Calculated properties

1. Mg3Al2SiO8 (Cm), +1% biaxial strain in the (010) plane, other dimensions held: r2SCAN mean NN distance 1.849 Å, minimum distance from Mg to its nearest neighbors 1.892 Å, distance from Mg to its farthest first-shell neighbor 2.057 Å
2. HgIn4Sb4Te (R3m), on the lattice of HgIn4As4Te: r2SCAN mean NN distance 2.668 Å, avg. NN distance at the Sb site (4 neighbors) 2.677 Å
3. GaNiRu2Zr4 (R-3m), +1.6% uniaxial deformation along [0001], cell otherwise fixed: r2SCAN mean NN distance 2.805 Å, minimum distance from Ga to its nearest neighbors 2.876 Å, distance from Ga to its farthest first-shell neighbor 3.286 Å
4. ScInAl2N4 (P4/mmm), on the lattice of ScInGa2N4: r2SCAN mean NN distance 2.213 Å, avg. NN distance at the Al site (6 neighbors) 2.220 Å
5. Ta6WMo (I4/mmm), +1% biaxial strain in the (110) plane, other dimensions held: r2SCAN mean NN distance 2.826 Å, minimum distance from Mo to its nearest neighbors 2.808 Å, distance from Mo to its farthest first-shell neighbor 2.808 Å
6. Al5LiIr6 (Cmmm), +1.5% uniaxial deformation along [001], cell otherwise fixed: r2SCAN mean NN distance 2.571 Å, minimum distance from Li to its nearest neighbors 2.597 Å, distance from Li to its farthest first-shell neighbor 2.601 Å
7. PbPt7 (Fm-3m), (110)-plane biaxial strain: +2%, cell clamped out of plane: r2SCAN mean NN distance 2.843 Å, minimum distance from Pt to its nearest neighbors 2.843 Å, distance from Pt to its farthest first-shell neighbor 2.899 Å
8. PdPt2Ta (Pmmn), (001)-plane biaxial strain: +1.6%, cell clamped out of plane: r2SCAN mean NN distance 2.776 Å, minimum distance from Ta to its nearest neighbors 2.773 Å, distance from Ta to its farthest first-shell neighbor 2.854 Å
9. Sc4AuAg2Al (R-3m), on the lattice of Sc4AuAg2In: r2SCAN mean NN distance 2.916 Å, avg. NN distance at the Al site (14 neighbors) 3.155 Å
10. InCrO2 (C2/m), +1.5% biaxial strain in the (010) plane, other dimensions held: r2SCAN mean NN distance 2.084 Å, minimum distance from In to its nearest neighbors 2.296 Å, distance from In to its farthest first-shell neighbor 2.296 Å
11. 4H-ZnS, +2% uniaxial deformation along [0001], cell otherwise fixed: PBEsol mean NN distance 2.333 Å, minimum distance from Zn to its nearest neighbors 2.332 Å, distance from Zn to its farthest first-shell neighbor 2.350 Å
12. Fe2Hf (Fd-3m), ↑↑↓↓: PBEsol mean NN distance 2.570 Å
13. CuCsAs (C2/m), biaxial ε∥ = -1%, (100) plane: r2SCAN (remark: doubtful: the k-mesh, or the interpolation on it, may be too coarse) mean NN distance 2.717 Å, minimum distance from Cu to its nearest neighbors 2.309 Å, distance from Cu to its farthest first-shell neighbor 2.499 Å
14. Cr3V3Ge2 (Pmm2), +4.5% shear, axes [010] and [001]: r2SCAN mean NN distance 2.365 Å, minimum distance from V to its nearest neighbors 2.304 Å, distance from V to its farthest first-shell neighbor 2.896 Å
15. Al2MoSbO8 (Cmmm), lattice fixed to that of MoIn2SbO8: r2SCAN mean NN distance 2.018 Å, avg. NN distance at the Al site (6 neighbors) 2.071 Å
16. Mg2Pb3Se5 (R-3m), (11-20)-plane biaxial strain: +2%, cell clamped out of plane: HSE06 mean NN distance 2.948 Å, minimum distance from Se to its nearest neighbors 2.817 Å, distance from Se to its farthest first-shell neighbor 3.107 Å
17. SnZrPb2O6 (Pm), (001)-plane biaxial strain: +1.5%, cell clamped out of plane: r2SCAN mean NN distance 2.113 Å, minimum distance from O to its nearest neighbors 2.011 Å, distance from O to its farthest first-shell neighbor 2.230 Å
18. tetragonal NbKO3, +3.6% shear, axes [110] and [001]: HSE06 mean NN distance 2.044 Å, minimum distance from O to its nearest neighbors 1.826 Å, distance from O to its farthest first-shell neighbor 2.071 Å
19. Ag2Nb (Immm), lattice fixed to that of NbPd2: PBEsol mean NN distance 2.764 Å, avg. NN distance at the Ag site (12 neighbors) 2.782 Å
20. Co3RuNb2 (R-3m), (0001)-plane biaxial strain: +3%, cell clamped out of plane: r2SCAN mean NN distance 2.593 Å, minimum distance from Nb to its nearest neighbors 2.869 Å, distance from Nb to its farthest first-shell neighbor 3.021 Å
21. La2ZnSb4 (P-4m2), on the lattice of Y2ZnSb4: r2SCAN mean NN distance 2.893 Å, avg. NN distance at the La site (10 neighbors) 3.266 Å
22. GaSr2P2O8F2 (P21/c), (001)-plane biaxial strain: +1.5%, cell clamped out of plane: r2SCAN mean NN distance 1.738 Å, minimum distance from Ga to its nearest neighbors 1.876 Å, distance from Ga to its farthest first-shell neighbor 1.985 Å
23. K6OSe2 (P-3m1), +4.5% shear, axes [1-100] and [0001]: HSE06 mean NN distance 2.744 Å, minimum distance from K to its nearest neighbors 2.575 Å, distance from K to its farthest first-shell neighbor 2.578 Å
24. NbLaBa2O6 (C2/m), +1.5% shear, axes [010] and [100]: HSE06 mean NN distance 2.171 Å, minimum distance from Ba to its nearest neighbors 2.690 Å, distance from Ba to its farthest first-shell neighbor 2.883 Å
25. NaCrS2 (P-3m1), on the lattice of NaCrSe2: PBEsol mean NN distance 2.617 Å, avg. NN distance at the S site (3 neighbors) 2.474 Å
26. Cr2YSi2 (I4/mmm), (001)-plane biaxial strain: +2%, cell clamped out of plane: PBEsol mean NN distance 2.548 Å, minimum distance from Cr to its nearest neighbors 2.425 Å, distance from Cr to its farthest first-shell neighbor 2.425 Å
27. SiC (P3m1), +0.75% shear, axes [11-20] and [0001]: HSE06 mean NN distance 1.878 Å, minimum distance from C to its nearest neighbors 1.878 Å, distance from C to its farthest first-shell neighbor 1.889 Å
28. Sb8SeS5 (C2/m), lattice fixed to that of Bi8SeS5: r2SCAN+D3(BJ) mean NN distance 2.815 Å, avg. NN distance at the Sb site (6 neighbors) 3.080 Å
29. Hf3Zr3GeSi2 (P-62m), +1.5% biaxial strain in the (11-20) plane, other dimensions held: r2SCAN mean NN distance 2.801 Å, minimum distance from Si to its nearest neighbors 2.781 Å, distance from Si to its farthest first-shell neighbor 2.963 Å
30. PdZr (P4/nmm), lattice fixed to that of NbPd: r2SCAN mean NN distance 2.689 Å, avg. NN distance at the Zr site (14 neighbors) 3.002 Å
31. Ac2O3 (P-3m1), (0001)-plane biaxial strain: -3%, cell clamped out of plane: HSE06 mean NN distance 2.468 Å, minimum distance from O to its nearest neighbors 2.396 Å, distance from O to its farthest first-shell neighbor 2.755 Å
32. C5H13N3O3 (P-1), (001)-plane biaxial strain: +2%, cell clamped out of plane: r2SCAN+D3(BJ) mean NN distance 1.110 Å, minimum distance from C to its nearest neighbors 1.089 Å, distance from C to its farthest first-shell neighbor 1.317 Å